Computed values

crystal & space group & case & theory & remark & result \\
\hline
monoclinic Hg$_3$Zn$_3$Se$_4$Te$_2$ & Cm & neutral missing Te atom (next to 2 Hg and 2 Zn), 36-atom supercell & HSE06 & - & calculated widest band gap in the vicinity of the Fermi level 1.529 eV; calculated energy gap between occupied and unoccupied states 1.529 eV \\
orthorhombic yttrium orthoaluminate (YAlO$_3$) & Pnma & - & PBEsol & - & conduction-band effective mass 1.49 m₀ \\
tetragonal LaPtAs & I4$_1$md & (110) surface, film thickness 5.9 Å & TM & - & EA 3.3 eV \\
orthorhombic ordered In$_{0.8}$Ga$_{0.2}$Te & Immm & (010) surface, film thickness 12.3 Å & HSE06 & - & workfunction 4.5 eV \\
rhombohedral BaNi$_2$P$_2$O$_8$ & R$\bar{3}$ & - & GAM & - & magnetization M 0.3 μB/atom \\
hcp silver & - & Li substitutional, 4.17% Li-doped & HSE06 & doubtful & density of states N(E) averaged over approximately E$_F$ ± 0.4 eV 0.208 states/eV per atom \\
cubic AuSnBi & F$\bar{4}$3m & (110) surface, film thickness 12.1 Å & vdW-DF-cx & - & workfunction 4.3 eV \\
tetragonal HfPd$_2$Ag & P4/mmm & (110) surface, film thickness 7.2 Å & PBEsol & doubtful & density of states N(E) averaged over approximately E$_F$ ± 0.2 eV 0.426 states/eV per atom \\
cubic Cs$_2$RbCrF$_6$ & Fm$\bar{3}$m & - & r2SCAN & - & volume per atom 19 Å3/atom \\
tetragonal Ba$_2$Ca$_2$SbBiS & I4mm & - & MACE-MPA-0 (machine-learned potential) & - & volume per atom 37 Å3/atom \\
tetragonal Ca$_5$Pd$_4$Au & P4/mmm & neutral missing Ca atom (site 2 of 3), 40-atom simulation cell, with respect to the elemental phases & r2SCAN & - & E$_f$ 2.6 eV \\
tetragonal ordered Cs$_{0.25}$Rb$_{0.75}$MgP & I4mm & - & PET-OMat-S (machine-learned potential) & - & volume per atom 28 Å3/atom \\
Hf4ZnN2S & P-6m2 & neutral N interstitial, 32-atom cell, from the pure elements & r2SCAN & - & E$_f$ -1.0 eV \\
tetragonal ordered Hf$_{0.2}$Ti$_{0.8}$C & I4/m & neutral missing Hf atom, 40-atom simulation cell, with respect to the elemental phases & TM & doubtful: it includes the strain energy of another functional's geometry & E$_f$ 9.3 eV \\
tetragonal CrPd$_{14}$Te & P4/mmm & neutral Te antisite on the Pd site (site 3 of 5), 32-atom simulation cell, with respect to the elemental phases & rMS-RPBEl & doubtful: it includes the strain energy of another functional's geometry & E$_f$ -1.4 eV \\
rhombohedral ordered Ge$_{3.5}$Si$_{2.5}$C & R3m & - & PBEsol & - & bulk modulus 90 GPa \\
orthorhombic lutetium(III) telluride (Lu$_2$Te$_3$) & Fddd & neutral missing Lu atom (site 2 of 2), 40-atom supercell & PBEsol & doubtful & total spin magnetic moment of the cell 0.162 μ_B; highest spin magnetic moment among all atomic sites 0.029 μ_B \\
monoclinic Ni$_3$Cu$_4$ & C2/m & (100) surface, film thickness 5.4 Å & PBEsol & - & workfunction 4.5 eV \\
TiAuIn & Cmcm & - & PBEsol & - & polycrystalline shear modulus in the Voigt-Reuss-Hill approximation 47.20 GPa; Hill Young's modulus E$_H$ 126.4 GPa; Poisson's ratio from the Hill-averaged bulk and shear moduli 0.339; polycrystalline longitudinal sound velocity 4.186 km s⁻¹; transverse wave speed c$_T$ in a polycrystalline solid 2.068 km s⁻¹; Debye temperature (elastic) 263.6 K \\
rhombohedral ordered Cd$_{0.4}$Zn$_{0.6}$S$_{0.2}$Se$_{0.8}$ & R3m & neutral missing Cd atom (next to 4 Se), 30-atom simulation cell, with respect to the elemental phases & LDA & doubtful: it includes the strain energy of another functional's geometry & E$_f$ 3.1 eV \\
Zr8Ni & I4/mmm & - & AM05 & - & density of states N(E) averaged over approximately E$_F$ ± 0.4 eV 1.479 states/eV per atom \\
CdGeO3 perovskite & Pnma & Bi substituting for Ge, 1 in 8 & PET-OMat-S (machine-learned potential) & - & energy of substitution 2.4 eV \\
thallium oxychloride (TlOCl) & - & I incorporated on the Cl sublattice in a sheet, 1-in-8 replacement & PBEsol & doubtful & valence band maximum below the vacuum level 7.1 eV \\
TaMo3C2N2 & P-6m2 & - & PET-OMAD-S (machine-learned potential) & - & minimum optical phonon frequency ω$_{min}$ at the Γ point (imaginary modes negative) 110.3 cm-1 \\
orthorhombic CsLu$_2$Br$_7$ & Cmmm & - & mBEEF & - & conduction-band effective mass 0.93 m₀ \\
BaCaCdAs2 & Cmc21 & K substituting for Ba, 1 in 6 & HSE06 & - & energy of substitution 2.2 eV \\
orthorhombic ordered Hg$_{0.5}$Zn$_{0.5}$S & Pmn2$_1$ & (100) surface, film thickness 9.8 Å & PBEsol & - & γ$_{surf}$ 0.3 J/m^2 \\
trigonal GaGeTe$_3$ & P$\bar{3}$1m & - & rVV10 & - & volume per atom 31 Å3/atom \\
tetragonal gallium niobate (GaNbO$_4$) & I4$_1$md & (110) surface, film thickness 4.6 Å & r2SCAN & - & EA 4.3 eV \\
NiAu$_2$In & - & (100)-oriented film, t$_{film}$ ≈ 8 Å, surface ∥ parent {110}_tet, Sn replacing the outermost In & vdW-DF-C09 & - & calculated band gap 0.0 eV \\
monoclinic Ag$_3$Te$_2$ & P2 & Au incorporated on the Ag sublattice (10-fold site), 1-in-18 replacement & r2SCAN & - & energy of substitution 0.2 eV \\
NbSe$_2$I$_2$ & - & neutral missing Se atom (site 1 of 2) in a sheet, 30-atom supercell & HSE12 & doubtful & EA 3.6 eV \\